HSE06 run on BaFe2O4 [Cmc21] finished: formation energy = -2.17 eV per atom
r2SCAN run on Sr3Ni2O6 [I4/mmm] finished: formation energy = -2.17 eV per atom
PBEsol run on monoclinic double perovskite Sr2HoTaO6 finished: formation energy = -3.27 eV per atom
r²SCAN+rVV10 run on Ca4MgN [Cmcm] finished: formation energy = -0.47 eV per atom
r2SCAN run on ScPdSi [Pnma] finished: formation energy = -1.01 eV per atom
r²SCAN+rVV10 run on Ni2Ga3 [P-3m1] finished: formation energy = -0.43 eV per atom
r2SCAN run on Co2BeSi [Fm-3m] finished: formation energy = -0.49 eV per atom
r²SCAN+rVV10 run on KFeH4P4O14 [P-1] finished: formation energy = -2.04 eV per atom
r2SCAN run on HfSi2O6 [P42/mnm] finished: formation energy = -3.00 eV per atom
r²SCAN+rVV10 run on Zr2B [R-3m] finished: formation energy = -0.51 eV per atom
r2SCAN run on Mn2In2O7 [Fd-3m] finished: formation energy = -1.95 eV per atom
r²SCAN+rVV10 run on Cd(NO3)(OH)·H2O [Pbca] finished: formation energy = -0.93 eV per atom